First-principles data

Q: What does diffusion Monte Carlo on cohesion (with LDA's fixed nodes) give for Be11C4N2 (P-4m2)?
A: The DMC cohesive energy is 5.01 eV/atom.

Task: estimate the diffusion Monte Carlo on cohesion (with LDA's fixed nodes) result for disulfur dibromide (Aea2, #41).
Answer: DMC cohesive energy 2.16 eV/atom

Q: What does diffusion Monte Carlo on cohesion (with LDA's fixed nodes) give for SrCaSi (Pnma, #62)?
A: The DMC cohesive energy is 3.23 eV/atom.

Task: estimate the diffusion Monte Carlo on cohesion (with LDA's fixed nodes) result for Be$_{3}$AlC$_{2}$ (P6$_{3}$/mmc, #194).
Answer: DMC cohesive energy 5.03 eV/atom

Q: What does diffusion Monte Carlo on cohesion (with LDA's fixed nodes) give for beryllium arsenide (I4$_{1}$/acd, #142)?
A: The DMC cohesive energy is 3.28 eV/atom.

Q: What does diffusion Monte Carlo on cohesion (with LDA's fixed nodes) give for Sc$_{2}$SeS$_{2}$ (Immm, #71)?
A: The DMC cohesive energy is 5.29 eV/atom.

Q: What does diffusion Monte Carlo on cohesion (with LDA's fixed nodes) give for boron subphosphide (R$\bar{3}$m, #166)?
A: The DMC cohesive energy is 5.98 eV/atom.

Q: What does diffusion Monte Carlo on cohesion (with LDA's fixed nodes) give for LiAlB14 (Imma)?
A: The DMC cohesive energy is 5.77 eV/atom.